First-principles data

With LDA, we obtain for CdZnSSe (space group P3m1) a CBM effective mass of 0.09 m_e.
With r2SCAN, we obtain for tetragonal AlScY2O6 (space group I4/m) (at 4 GPa) a CBM effective mass of 0.78 m_e.
Calculations on monoclinic Ge3Si3N8 (space group C2) (+3% shear strain between [010] and [001]) with LDA yield a CBM effective mass of 0.44 m_e.
Calculations on orthorhombic Ti2ZrBa3O9 (space group Pmm2) with r²SCAN+rVV10 yield a CBM effective mass of 0.81 m_e.
Calculations on cubic InScLa2O6 (space group Fm-3m) with PBE yield a CBM effective mass of 0.98 m_e.
Calculations on monoclinic ZrNa4CO6 (space group C2) (+3% biaxial strain in the (010) plane) with LDA yield a CBM effective mass of 0.57 m_e.
Calculations on anatase-type zirconium oxide (-2% biaxial strain in the (110) plane) with PBEsol yield a CBM effective mass of 0.59 m_e.
Calculations on monoclinic GaSc2AlN4 (space group C2/m) with PBE (remark: doubtful) yield a CBM effective mass of 0.45 m_e.
With PBEsol, we obtain for monoclinic WSnS5 (space group C2) (+1.5% shear strain between [010] and [100]) (remark: doubtful: the cells may differ in a second way, such as a distortion that only some of them made, so their differences needn't come from the stated change) a CBM effective mass of 0.60 m_e.
Calculations on monoclinic Zn2As2O7 (zinc pyroarsenate) (space group C2/m) (-2% biaxial strain in the (010) plane) with r2SCAN yield a CBM effective mass of 0.31 m_e.
Calculations on Ba2ZrHfO6 (space group P4/mmm) with PBE yield a CBM effective mass of 0.49 m_e.
With PBE, we obtain for rhombohedral ZnSiN2 (zinc silicon nitride) (space group R-3m) a CBM effective mass of 0.43 m_e.